Computed values

Task: estimate the SCAN+rVV10 result for a slab cut parallel to the (100) plane of ordered Hg0.5Zn0.5Se (~11 Å thick ({10-10} of the parent hexagonal lattice), outermost Se replaced by Te).
Answer: electron affinity 4.33 eV

Q: What does DFT (PBEsol) give for Zr on the Ti site (Zr_{Ti}) (site 1 of 2) in Cr2Ti2HfN5 (R3m) (1 out of 8)?
A: The length of lattice vector a is 3.035 Å, the c lattice constant is 35.95 Å, the ⟨d⟩ from the doped site to its 6 NNs is 2.196 Å and the volume change per atom is 1.418 %.

Q: What does DFT (LDA) give for the (11-20) surface of ZnSnSbBi (R3m) (9.1 Å film)?
A: The electronic density of states near the Fermi level (within about 0.2 eV) is 0.130 states/eV per atom.

Q: What does MACE-MPA-0 (machine-learned potential) give for an Al2Cu5Si(100) slab (I4/mmm) (t_film = 5.6 Å)?
A: The specific surface energy is 1.11 J/m².

Q: What does r2SCAN+rVV10 give for a neutral vacant Cs site (Va_{Cs}) in V5Cs2O13 (I4mm) (40-atom supercell, referenced to the pure elements) (remark: doubtful: it includes the strain energy of another functional's geometry)?
A: The defect formation energy is 4.58 eV.

Q: What does DFT (r2SCAN) give for H on the O site (H_{O}) (4-fold site) in Ti4O5 (I4/m) (1 out of 20)?
A: The electronic density of states near the Fermi level (within about 0.4 eV) is 0.485 states/eV per atom.

Q: What does DFT (PBEsol) give for Sr on the Ca site (Sr_{Ca}) (4-fold site) in Ga3Ca5 (Fmmm) (1 out of 20)?
A: The electronic density of states near the Fermi level (within about 0.4 eV) is 0.852 states/eV per atom.

Q: What does RS-DDH give for SnZrRa2O6 (Fm-3m)?
A: The calculated largest energy gap near the Fermi level is 6.116 eV and the calculated occupied-unoccupied gap is 6.116 eV.